Simulation summary

| Formula | Symmetry | Method | Remark | E_f [eV atom⁻¹] | measured |
|---|---|---|---|---|---|
| In2MnFeO6 | P21/c | PBE+U | - | -1.87 | - |
| hexagonal AlN | P6_3/mmc, No. 194 | SevenNet-l3i5 (machine-learned potential) | doubtful: it includes the strain energy of another functional's geometry | -0.91 | AlN (hexagonal, P63mc): formation enthalpy = -318 kJ/mol (298 K) |
| cubic SnCuNi2 | F-43m, No. 216 | PBEsol | - | -0.04 | - |
| double perovskite ReSr2LiO6 | Fm-3m, No. 225 | PBEsol | - | -2.43 | - |
| monoclinic WSe3 | P2_1/c, No. 14 | PBEsol | - | -0.07 | - |
| tetragonal SnZrSr2O6 | P4/m, No. 83 | PBE | doubtful: it includes the strain energy of another functional's geometry | -2.67 | - |
| tetragonal RbCsGe2Cl6 | P4/mmm, No. 123 | PBEsol | - | -1.38 | - |
| monoclinic ZrHfGe2Si2 | C2, No. 5 | MACE-MPA-0 (machine-learned potential) | - | -0.48 | - |
| rhombohedral PbMgCSe | R3m, No. 160 | PBEsol | - | 0.60 | - |
| monoclinic PbNa2O2 | C2/c, No. 15 | SevenNet-l3i5 (machine-learned potential) | - | -1.19 | - |
| trigonal Ti2W2S3Se5 | P3m1, No. 156 | PBE+D3(BJ) | - | -0.88 | - |
| rhombohedral RuHgAs2 | R3m, No. 160 | PBE | doubtful: it includes the strain energy of another functional's geometry | 0.28 | - |